Computed values

transition-state theory on optB88-vdW//r2SCAN+rVV10 gives the reaction O-H* + Ru(dmpd)2 → O-Ru(dmpd)* + Hdmpd (Ru(dmpd)2 = bis(2,4-dimethylpentadienyl)ruthenium) on amorphous SiO2 with 4.1 OH/nm² (supercell area 1.45 nm², p_gas = 10 Pa) (remark: r2SCAN+rVV10 missed its lab check on sticking probabilities; a higher saddle may lie on the way; a lower path may exist; one patch of a glass that a learned potential made; the saddle may be that of another motion; the slab has a lower form) a log10 of net reaction events per site per second at 150 °C, disregarding competing reactions of -4.4, a log10 of net reaction events per site per second at 250 °C, disregarding competing reactions of -0.6, a log10 of net reaction events per site per second at 350 °C, disregarding competing reactions of -0.2 and a log10 of net reaction events per site per second at 450 °C, disregarding competing reactions of -0.3.